DFT results

formula & system & theory & remark & result \\
\hline
pristine platinum (111) substrate & C atom (in C8H10O2Ru; bonded to 3 C and Ru; one of 2 alike) of the adsorbed product of the step Ru(dmbd)(CO)3 → Ru(dmbd)(CO)2* + CO* (dmbd = 2,3-dimethylbutadiene), coverage = 0.94/nm2 & RPBE ΔSCF on r²SCAN+rVV10 geometries & its lab check passed, but had no case like this; the program warned about the relaxation's electronic state; the product may have lower forms; a charge-transfer final state, so the main line may lie higher & C 1s core-electron binding energy (CEBE) from E$_{F}$ on a scale anchored to one measured line 284.57 eV \\
bare Si(100), with buckled dimers (p(2×2)) & C atom (in CH3Zn; bonded to 3 H and Zn) of reacted ZnMe2 (split into CH3Zn (on Si) and CH3 (on Si)), coverage 0.85 per nm² & r²SCAN ΔSCF on r²SCAN+rVV10 geometries & its lab check passed, but had no case like this; other products may be lower & C 1s BE (vs. E$_{vac}$ of the adsorbate-free surface, one-point calibration to experiment) 288.53 eV \\
amorphous InGaZnO$_{4}$ surface with OH at an areal density of 6.9 nm⁻² & C atom (in CO; bonded to O, and to O and In of the surface) of reacted CO (turned into CHO2 (with OH from the slab, on In and Zn)), coverage = 0.86/nm2 & HSE06 ΔSCF on r²SCAN+rVV10 geometries & its lab check passed, but had no case like this; one small patch, and a learned potential made the glass; the surface is metastable, as it has a lower form; other products may be lower; less sure, as electrons probably drifted into a level that the hole pulls down & C 1s BE (vs. E$_{vac}$ of the adsorbate-free surface, one-point calibration to experiment) 293.19 eV \\
dehydrated amorphous SiO$_{2}$ surface exposing strained silicon atoms and bearing 1.4 free OH groups per square nanometer & C atom (bonded to 2 H, N and C) of intact adsorbed BuNH2, coverage = 0.69/nm2 & r²SCAN ΔSCF on r²SCAN+rVV10 geometries & its lab check passed, but had no case like this; one small patch, and a learned potential made the glass; the surface is metastable, as it has a lower form & C 1s BE (vs. E$_{vac}$ of the adsorbate-free surface, one-point calibration to experiment) 292.52 eV \\
Mo(110), with half a layer of O in threefold hollows (2×1) & C atom (bonded to O and Ru) of intact adsorbed tricarbonyl(2,3-dimethylbutadiene)ruthenium, coverage 0.89 per nm² & PBEsol ΔSCF on r²SCAN+rVV10 geometries & its lab check passed, but had no case like this; at best metastable, as a reacted form is lower & C 1s core-electron binding energy (CEBE) from E$_{F}$ on a scale anchored to one measured line 286.55 eV \\
bare bixbyite Y2O3(111) & C atom (in C2H3O2; bonded to 2 O and C) of reacted acetic acid (split into C2H3O2 (on Y) and H (on O)), coverage 0.52 per nm² & r²SCAN ΔSCF on r²SCAN+rVV10 geometries & its lab check passed, but had no case like this; other products may be lower; less sure, as electrons probably drifted into a level that the hole pulls down & C 1s BE (vs. E$_{vac}$ of the adsorbate-free surface, one-point calibration to experiment) 293.58 eV \\
bare NiSi (010) substrate (Pnma axes, b < a, c) & C atom (bonded to 2 C and F; one of 2 alike) of intact adsorbed hexafluorobutadiene, coverage = 0.89/nm2 & PBEsol ΔSCF on r²SCAN+rVV10 geometries & its lab check passed, but had no case like this; the thin slab distorts; the surface is metastable, as it has a lower form; at best metastable, as a reacted form is lower & C 1s core-electron binding energy (CEBE) from E$_{F}$ on a scale anchored to one measured line 286.49 eV \\
bare W(110) & C atom (in C8H13Pt; bonded to 3 C and Pt) of reacted Pt(MeCp)Me3 (split into C8H13Pt (on W) and CH3 (on W)), coverage 0.88 per nm² & PBEsol ΔSCF on r²SCAN+rVV10 geometries & its lab check passed, but had no case like this; other products may be lower & C 1s core-electron binding energy (CEBE) from E$_{F}$ on a scale anchored to one measured line 284.68 eV \\